Calculated properties

orthorhombic Sr₃AlAs₃ [Cmce], substitutional carbon impurity at the arsenic site by r2SCAN+rVV10, against HSE06's band edges -> depth of C's deepest level 0.45 eV, defect's donor level, below the conduction-band bottom 1.57 eV, C's acceptor level above the valence-band top 0.45 eV